Formula & Space group & System & Theory & Remark & Result \\
\hline
ordered Ga0.75Al0.25P0.5As0.5 & Cm & (010) surface plane, 7.9 Å film & PET-OMat-S+D3(BJ) (machine-learned potential) & - & surface energy σ 0.94 J/m2 \\
NaCuAs (sodium copper arsenide) & P6_3/mmc & (11-20) surface plane, 6.1 Å film & DFT (PBE) & - & density of states within about 0.2 eV of the Fermi energy 1.207 states/eV per atom \\
intermetallic SmScIr4 & F-43m & - & DFT (r2SCAN) & - & calculated VBM–CBM gap 0.00 eV \\
TiPtPd2Si4 & Pm & neutral Si-on-Pt antisite, 32-atom cell & MS2 & - & density of states within about 0.4 eV of the Fermi energy 0.400 states/eV per atom \\
In3AlGa2P3As3 & Cm & Pb-for-Ga substitution, 1 in 8 & MACE-MPA-0 (machine-learned potential) & - & ΔE_sub 1.05 eV \\
La2SbBi & R-3m & (11-20) surface plane, 9.2 Å film & DFT (PBE) & doubtful: it includes the strain energy of another functional's geometry & surface energy σ 0.88 J/m2 \\
tetragonal LaVO4 & I41/amd & (110) surface, 10.5 Å film & DFT (PBEsol) & - & VBM depth below vacuum 7.20 eV \\
rutile HfO2 & P42/mnm & neutral Hf vacancy, 24-atom cell & DFT (PBEsol) & - & total spin moment m_s of the cell 3.926 Bohr magnetons; maximum site-projected spin moment 0.590 Bohr magnetons \\
KCdSb & P4/nmm & - & MACE-MPA-0 (machine-learned potential) & - & average volume per atom 33.2 A^3/atom \\
ordered In0.5Al0.5N & I-42d & neutral Al on the In site, 32-atom cell & DFT (PBEsol) & - & mean outward NN displacement Δr around the defect -0.191 Å; maximum host-atom displacement 0.193 Å \\
rock-salt SrTe & Fm-3m & (110) surface, 11.7 Å film & DFT (PBE) & - & VBM depth below vacuum 4.01 eV \\
Cd2ZnTe3 (cadmium zinc telluride) & Imm2 & (010) surface plane, 20.2 Å film & HSE06@PBE & - & electron affinity χ 3.65 eV \\
Heusler LuCu2In & Fm-3m & (110) surface plane, 9.3 Å film & PBE+D3 & - & density of states within about 0.2 eV of the Fermi energy 0.526 states/eV per atom \\
VOTe & Cmmm & (100) surface, 9.6 Å film & DFT (PBE) & - & surface energy σ 0.19 J/m2 \\
Pt4GeSi3 & Pm & In substituting for Si (site 3 of 3), 8.33% In & DFT (r2SCAN) & - & density of states within about 0.4 eV of the Fermi energy 0.238 states/eV per atom \\
ordered AlP0.5As0.5 & P3m1 & (11-20) surface plane, 5.9 Å film & DFT (PBE) & - & surface energy σ 0.75 J/m2 \\
VNbC2 & P4/mmm & (110) surface, 8.7 Å film & SevenNet-0 (machine-learned potential) & - & surface energy σ 1.27 J/m2 \\
Ru3IrO8 (ruthenium iridium oxide) & Pmmm & Sb-for-Ru substitution (site 1 of 3), 1 in 6 & LAK & - & density of states within about 0.4 eV of the Fermi energy 0.498 states/eV per atom \\
CoNi4Si5 (cobalt nickel silicide) & Cmmm & - & MACE-MPA-0 (machine-learned potential) & - & highest Gamma-point phonon wavenumber of the calculated cell 323.6 1/cm \\
CsScBr2Cl & P4/mmm & - & SCAN & doubtful: the cell and its end members may not have kept one structure & energy relative to the composition-weighted average of CsScBr3 and CsScCl3 in their Pm-3m forms 4.701 meV/atom \\
ZrSiO4 & I-4m2 & (100) surface plane, 3.7 Å film & RPBE & doubtful: it includes the strain energy of another functional's geometry & surface energy σ 0.43 J/m2 \\
HfSnO4 (hafnium tin oxide) & Cmmm & (010) surface plane, 13.8 Å film & DFT (PBE) & - & surface energy σ 1.09 J/m2 \\
W2S3Se & P3m1 & I substituting for Se (site 1 of 2), 1 in 6 & PBE+D3(BJ) & - & calculated HOMO-LUMO gap 0.000 eV \\
Hf2Si3C5 & P3m1 & Y-for-Hf substitution (site 1 of 2), 1 in 8 & MACE-MPA-0 (machine-learned potential) & - & ΔE_sub 1.23 eV \\